{"compound": "polar orthorhombic (Pca21) Hf0.5Zr0.5O2 with Gd on 6.25% of the cation sites, Sc on 6.25% of the cation sites and compensating vacancies on 3.12% of the O sites", "system": "stress-free, one quasi-random Hf14Zr14Gd2Sc2O62 cell", "method": "HSE06", "remark": "not checked against measurements; the polar phase is strongly distorted", "lattice parameter a [Å]": 5.230, "lattice parameter b [Å]": 5.078, "c-axis lattice constant [Å]": 5.116}